Simulation summary

crystal	symmetry	case	functional	remark	result
Bi2CaO4	C2/m, No. 12	Mg_Bi, 1/8 substitution	r2SCAN+rVV10	-	theoretical widest gap near the Fermi level 2.060 eV; theoretical gap between filled and empty levels 0.000 eV
Fe2MnNi2Pd	P4mm, No. 99	-	PBEsol	-	density of states within about 0.2 eV of the Fermi level 0.799 states/eV per atom; spin polarisation near the Fermi level -42.59 %; shear modulus (Hill average) 82.80 GPa; Young's modulus (Hill average) 215.0 GPa; elastic constant C11 301.5 GPa; elastic constant C12 52.54 GPa
Br2IZr	Cmcm, No. 63	neutral V_I, 32 atoms/cell	vdW-DF-cx	doubtful: the cells may differ in a second way, such as a distortion that only some of them made, so their differences needn't come from the stated change	density of states within about 0.4 eV of the Fermi level 0.653 states/eV per atom
Ir2RhTe6(100) slab	C2/m, No. 12	10.0-Å-thick slab	HISS	-	work function 5.06 eV
FeV2W(110) slab	Fm-3m, No. 225	10.4-Å-thick slab	r2SCAN	doubtful: the reference from which the result counts may be unsound	surface energy 2.46 J/m²
Cu3GeMg2	R-3m, No. 166	Al_Ge, 1/4 substitution	vdW-DF-cx	-	density of states within about 0.4 eV of the Fermi level 0.251 states/eV per atom
NbO5V(010) slab	P21/m, No. 11	7.4-Å-thick slab	CHGNet 0.3.0 (machine-learned potential)	-	surface energy 0.34 J/m²
AuGe2LaPd	-	film, in (100) orientation,, slab thickness of about 9 Å, indexed in the ordered cell, Au atoms nearest the surface replaced with Cu	HSE06	-	density of states within about 0.2 eV of the Fermi level 0.521 states/eV per atom